First-principles data

When an ordered monolayer of the phosphonic acid C11H25O4P (R-PO(OH)2 → RPO3H* + ½ H2, R = 11-hydroxyundecyl) on clean nickel (111) surface (surface density 3.21 molecules per nm², 1 in each cell) is calculated with optB88-vdW on rev-vdW-DF2 geometries (remark: not checked against measurements), the SAM formation energy per molecule vs the unfunctionalized surface and gas-phase precursor (negative if exothermic) is -2.91 eV.